First-principles data

According to r2SCAN with HSE06 band edges, thulium-site vanadium in TmRbO2 in R-3m has an unpaired electron count excluding 4f shells at charge +2 of 0.00, an unpaired electron count excluding 4f shells at charge +1 of 1, an unpaired electron count excluding 4f shells at charge 0 of 2 and an unpaired electron count excluding 4f shells at charge -1 of 3.
According to r2SCAN with HSE06 band edges, Mg(Nd) in NdOCl in P4/nmm (remark: further charges may be stable) has an unpaired electron count excluding 4f shells at charge +2 of 1, an unpaired electron count excluding 4f shells at charge 0 of 1 and an unpaired electron count excluding 4f shells at charge -1 of 0.00.
At the r2SCAN with HSE06 band edges level, Dy(Zn) in MgZn2As2O8 in P21/c shows an unpaired electron count excluding 4f shells at charge +1 of 0.00, an unpaired electron count excluding 4f shells at charge 0 of 1 and an unpaired electron count excluding 4f shells at charge -1 of 0.00.
At the r2SCAN with HSE06 band edges level, Nd(Sc) in Sc2TeO6 in P42/mnm shows an unpaired electron count excluding 4f shells at charge +1 of 1, an unpaired electron count excluding 4f shells at charge 0 of 0.00 and an unpaired electron count excluding 4f shells at charge -2 of 0.00.
According to r2SCAN with HSE06 band edges, Nd(Ca) in orthorhombic CaKF3 in Pnma has an unpaired electron count excluding 4f shells at charge +1 of 0.00, an unpaired electron count excluding 4f shells at charge 0 of 1 and an unpaired electron count excluding 4f shells at charge -1 of 0.00.
According to r2SCAN with HSE06 band edges, Pr on Sc's site in thortveitite (Sc2Si2O7) in C2/m has an unpaired electron count excluding 4f shells at charge +1 of 1 and an unpaired electron count excluding 4f shells at charge 0 of 0.00.
According to r2SCAN+rVV10 with HSE06 band edges, Gd(Ag) in NbCu2AgSe4 in P-42m has an unpaired electron count excluding 4f shells at charge +2 of 0.00, an unpaired electron count excluding 4f shells at charge +1 of 1 and an unpaired electron count excluding 4f shells at charge -1 of 1.
At the r2SCAN with HSE06 band edges level, Er(Cd) in BeCdSe2 in Pna21 (remark: further charges may be stable) shows an unpaired electron count excluding 4f shells at charge +1 of 0.00 and an unpaired electron count excluding 4f shells at charge 0 of 1.
At the r2SCAN with HSE06 band edges level, Cu on Ho's site in HoCuS2 in Pnma (remark: further charges may be stable) shows an unpaired electron count excluding 4f shells at charge -1 of 1 and an unpaired electron count excluding 4f shells at charge -2 of 0.00.
According to r2SCAN with HSE06 band edges, Er on Cu's site in ErCuS2 in Pnma has an unpaired electron count excluding 4f shells at charge +2 of 0.00 and an unpaired electron count excluding 4f shells at charge +1 of 1.
According to r2SCAN+rVV10 with HSE06 band edges, Tb on Ag's site in AgAl3As2Te2 in P-4m2 (remark: further charges may be stable) has an unpaired electron count excluding 4f shells at charge +2 of 0.00 and an unpaired electron count excluding 4f shells at charge +1 of 1.
At the r2SCAN with HSE06 band edges level, Mg(Er) in ErKO2 in R-3m shows an unpaired electron count excluding 4f shells at charge +1 of 0.00, an unpaired electron count excluding 4f shells at charge 0 of 1 and an unpaired electron count excluding 4f shells at charge -1 of 0.00.
According to r2SCAN with HSE06 band edges, Dy(Ba) in Ga2BaGe2O8 in P21/c (remark: further charges may be stable) has an unpaired electron count excluding 4f shells at charge +1 of 0.00 and an unpaired electron count excluding 4f shells at charge 0 of 1.
According to r2SCAN with HSE06 band edges, Gd on Al's site in Al3O3N in R-3m (site 6c at 0 0 0.37) has an unpaired electron count excluding 4f shells at charge +1 of 1 and an unpaired electron count excluding 4f shells at charge 0 of 0.00.
According to r2SCAN with HSE06 band edges, Tm(Mg) in magnesite (MgCO3) in R-3c has an unpaired electron count excluding 4f shells at charge +1 of 0.00, an unpaired electron count excluding 4f shells at charge 0 of 1 and an unpaired electron count excluding 4f shells at charge -1 of 0.00.
At the r2SCAN with HSE06 band edges level, Dy on Mg's site in rock-salt MgS in Fm-3m (remark: further charges may be stable) shows an unpaired electron count excluding 4f shells at charge +1 of 0.00 and an unpaired electron count excluding 4f shells at charge 0 of 1.
At the r2SCAN with HSE06 band edges level, Pm(Zn) in Zn4P6ON12 in I-43m (remark: further charges may be stable) shows an unpaired electron count excluding 4f shells at charge +1 of 0.00 and an unpaired electron count excluding 4f shells at charge 0 of 1.
At the r2SCAN with HSE06 band edges level, Pr(La) in AlLa3O6 in Cmc21 (crystallographic site 4a located at 0, 0.11, 0) shows an unpaired electron count excluding 4f shells at charge +3 of 1, an unpaired electron count excluding 4f shells at charge +2 of 0.00, an unpaired electron count excluding 4f shells at charge +1 of 1 and an unpaired electron count excluding 4f shells at charge 0 of 0.00.
At the r2SCAN with HSE06 band edges level, Nd on Ga's site in NdGa3(BO3)4 in R32 shows an unpaired electron count excluding 4f shells at charge +1 of 1, an unpaired electron count excluding 4f shells at charge 0 of 0.00, an unpaired electron count excluding 4f shells at charge -1 of 1 and an unpaired electron count excluding 4f shells at charge -2 of 0.00.
According to r2SCAN with HSE06 band edges, an Er-for-Cu substitution in enargite-type Cu3PS4 (site 2a at 0 0.15 0) has an unpaired electron count excluding 4f shells at charge +2 of 0.00, an unpaired electron count excluding 4f shells at charge +1 of 1, an unpaired electron count excluding 4f shells at charge 0 of 0.00 and an unpaired electron count excluding 4f shells at charge -2 of 0.00.
According to r2SCAN with HSE06 band edges, Zr(Tm) in AgTmSe2 in P212121 has an unpaired electron count excluding 4f shells at charge +1 of 0.00, an unpaired electron count excluding 4f shells at charge 0 of 1 and an unpaired electron count excluding 4f shells at charge -1 of 2.
At the r2SCAN with HSE06 band edges level, Tb(Te) in Ta2O9Te2 in P21/c (Wyck. 4e, frac. coords [0.46, 0.06, 0.83]) shows an unpaired electron count excluding 4f shells at charge +3 of 0.00, an unpaired electron count excluding 4f shells at charge +2 of 1, an unpaired electron count excluding 4f shells at charge +1 of 0.00 and an unpaired electron count excluding 4f shells at charge -1 of 0.00.
According to r2SCAN with HSE06 band edges, Nd(Ga) in GaNdBaO4 in P212121 has an unpaired electron count excluding 4f shells at charge +2 of 0.00, an unpaired electron count excluding 4f shells at charge +1 of 1, an unpaired electron count excluding 4f shells at charge 0 of 0.00 and an unpaired electron count excluding 4f shells at charge -2 of 0.00.
According to r2SCAN+rVV10 with HSE06 band edges, Er on Pd's site in PdSe2O5 in C2/c (remark: further charges may be stable) has an unpaired electron count excluding 4f shells at charge +1 of 0.00 and an unpaired electron count excluding 4f shells at charge 0 of 1.